## Dy4Sb3Se (Cmmm)
r²SCAN results
heat of formation: -1.56 eV/atom

## CaIr2B2 (Fddd)
r²SCAN results
heat of formation: -0.78 eV/atom

## Bi3AsTe6 (R3m)
HSE06+D3 results
heat of formation: -0.18 eV/atom

## BaCa23Ti4O32 (Cmmm)
r²SCANh results
heat of formation: -3.26 eV/atom

## Cs8Sm7GaGe8Se32 (P1)
HSEsol results
heat of formation: -1.25 eV/atom

## ScTaN2 (R-3m)
r²SCAN results
heat of formation: -1.72 eV/atom

## La2InSi2 (Pbam)
r²SCAN+rVV10 results
heat of formation: -0.78 eV/atom

## Rb2SnAs2Se6 (P-3)
vdW-DF3-opt2 results
heat of formation: -0.55 eV/atom

## Y6C2N (C2/m)
r²SCAN results
heat of formation: -0.69 eV/atom

## Ca2Bi (I4/mmm)
r²SCAN+rVV10 results
heat of formation: -0.94 eV/atom

## CuPdS2 (C2/m)
r²SCAN results
heat of formation: -0.25 eV/atom

## Sc4AgCd3 (P4/mmm)
r²SCAN results
heat of formation: -0.31 eV/atom

## Ca3VN3 (Cmcm)
r²SCAN results
heat of formation: -1.26 eV/atom

## Pb7Sn8NbTe16 (Cm)
r²SCANh results
heat of formation: -0.35 eV/atom

## ScAs5 (P2_1/m)
r²SCAN results
heat of formation: -0.37 eV/atom

## ZrSi2O6 (C2/c)
HSE06 results
heat of formation: -3.10 eV/atom